AgSb3 (#166) by DFT (PBEsol) => average DOS within approximately ±0.2 eV of the Fermi level 0.491 states/eV per atom, mean Fermi speed 10.31 10⁵ m/s
IrNi4, slab cut parallel to the (100) plane, about 8 Å thick ({310} on the underlying cubic axes), with Pt for the outermost Ni by DFT (PBEsol) => average DOS within approximately ±0.2 eV of the Fermi level 1.654 states/eV per atom, spin polarisation near the Fermi level -13.89 %, maximum spin magnetic moment on a single atom 0.600 μ_B
Co3Ni2(10-11) surface (#166), 4.2 Å film by r2SCAN meta-GGA => average DOS within approximately ±0.2 eV of the Fermi level 0.808 states/eV per atom, spin polarisation near the Fermi level -64.63 %, maximum spin magnetic moment on a single atom 2.031 μ_B
MnIr3(11-20) surface (#187), 5.4 Å film by r2SCAN meta-GGA => average DOS within approximately ±0.2 eV of the Fermi level 1.163 states/eV per atom, spin polarisation near the Fermi level 17.32 %, maximum spin magnetic moment on a single atom 3.878 μ_B
ordered Mg0.8Zn0.2Ag, slab cut parallel to the (110) plane, about 9 Å thick by HSE12s (remark: doubtful) => average DOS within approximately ±0.2 eV of the Fermi level 0.322 states/eV per atom
MnFeSn4(100) surface (#97), 6.5 Å film by DFT (PBEsol) => average DOS within approximately ±0.2 eV of the Fermi level 0.666 states/eV per atom, spin polarisation near the Fermi level -44.65 %, maximum spin magnetic moment on a single atom 3.218 μ_B
Mo3CrC4(100) surface (#44), 4.3 Å film by BLYP => average DOS within approximately ±0.2 eV of the Fermi level 0.719 states/eV per atom
Ni7As2Te(100) surface (#139), 7.6 Å film by BEEF-vdW => average DOS within approximately ±0.2 eV of the Fermi level 0.768 states/eV per atom